First-principles data

Crystal & Space group & Method & Bulk modulus [GPa] \\
\hline
CuCo & P-6m2, hexagonal & EAM (force field) & 141 \\
Ga2InScO6 & P-3m1, trigonal & DFT (PBE) & 173 \\
Cu3Au-type Au3Pd & - & AM05 & 181 \\
zinc-blende yttrium mononitride & - & DFT (PBEsol) & 119 \\
MoNbS2Se2 & Pm, monoclinic & GFN1-xTB (tight binding) & 60 \\
RuTiCa2O6 & Fm-3m, cubic & SevenNet-0 (machine-learned potential) & 170 \\
InAlO3 & R-3, rhombohedral & DFT (PBEsol) & 199 \\
Ga2CS & P3m1, trigonal & DFT (LDA) & 100 \\
GeSi3C4 & P3m1, trigonal & DFT (PBE) & 203 \\
Mg2Hg2S3Se & P3m1, trigonal & PET-OMAD-S (machine-learned potential) & 54 \\
Al4ZnMgO8 & F-43m, cubic & rigid-ion Morse (force field) & 219 \\
NbMoCN & P4/mmm, tetragonal & SevenNet-l3i5 (machine-learned potential) & 317 \\